Computed values

Formula & Space group & Case & Functional & Result \\
\hline
orthorhombic Fe3B & Pnma & - & r²SCAN & net magnetic moment μ 1.8 μ_B/atom \\
CdSnSb₂ & Pmma & - & r2SCAN+rVV10 & shear modulus 16 GPa; elastic modulus 44 GPa \\
YFeCo₄ & F-43m & - & r²SCAN & net magnetic moment μ 1.5 μ_B/atom \\
Ti3V2Mo3C8 & P63/mmc & - & r²SCAN & E_f -0.6 eV atom⁻¹ \\
Mo₃B₂ & P4/mbm & - & r²SCAN & E_f -0.4 eV atom⁻¹ \\
VO₂ & I4₁/amd & - & r2SCAN+U & spin-spiral energy gain over the lowest collinear state 0.0 meV per magnetic atom; spin rotation per unit length along the spiral propagation direction 0 ° per nm; angle away from parallel or antiparallel alignment for the spiral's nearest rotating spins 0.00 degrees; relative reduction in the energy cost of a spin twist due to competing magnetic couplings 60 % \\
FeIr₄Al₃ & P4/mmm & - & r²SCAN & cell volume per atom 13 Å^3/atom \\
MgBe6C2N2 & R-3m & - & HSE & computed Eg (direct) 4.66 eV \\
ScMnB₃C & Pbam & - & r²SCAN & bulk modulus K 231 GPa \\
B2O3 & Cc & - & derived from r2SCAN and from diffusion Monte Carlo on cohesion (with LDA's fixed nodes) & cohesive energy per unit volume from diffusion Monte Carlo 0.911 eV/Å³ \\
Mn3PdGa8 & P4/mmm & (210) surface & r²SCAN & E_surf 1.1 J/m² \\
Sc₅Nb₃Fe₆Be₉Al & R3m & - & r²SCAN & E_f -0.1 eV atom⁻¹ \\
HfTiPd₆ & Fm-3m & - & the RPA on formation and cohesion (on r2SCAN's orbitals) & cohesive energy E_coh from ACFDT-RPA 4.86 eV atom⁻¹ \\
Zn₂AsN₃ & Imm2 & - & r²SCAN & cell volume per atom 11 Å^3/atom \\
YHf₃N₃ & P2/m & - & r²SCAN & density 11.28 g/cm3; cohesive energy Ec 7.04 eV atom⁻¹; density of states at the Fermi level 0.26 per eV per atom \\
KAl₃Si & I4mm & - & r²SCAN & density 2.29 g/cm3; formation energy ΔEcp relative to the most competing phases 68 meV/atom; cohesive energy Ec 3.28 eV atom⁻¹; density of states at the Fermi level 0.22 per eV per atom \\